First-principles data

Compound  Symmetry  System  Method  Remark  Specific surface energy [J/m²]
K₃Sc₃Te₂Se₄(01-11) slab  P-3m1  -  r2SCAN+rVV10  -  0.57
Ni₃CuGa₆(01-12) slab  P3m1  no spin  r2SCAN  -  1.25
HfMo₇(001) slab  C2/m  -  r2SCAN  -  3.00
NaBaSnSbO6  F-43m  (100) surface  r2SCAN  may be polar  1.20
Sr₄LaAsSe₄(112) slab  I4/mmm  -  r2SCAN+rVV10  -  0.67
HgIn2SnS6  I41/amd  (112) surface  r2SCAN  -  0.34
Ba4Bi2Te  I-42d  (301) surface  r2SCAN+rVV10  -  0.64
Ca3ErSc7ThO16  P21  (101) surface  r2SCAN  -  1.06
SrNd₂Ga₂O₇(10-1) slab  P2₁/c  -  r2SCAN  -  1.02
ErNi₂B₂(010) slab  C2/c  no spin  r2SCAN  -  2.19
CaLaLuHfO6  Pc  (11-2) surface  r2SCAN  -  1.35
LiNi₃Sn₂(100) slab  Pnnm  no spin  r2SCAN  -  0.98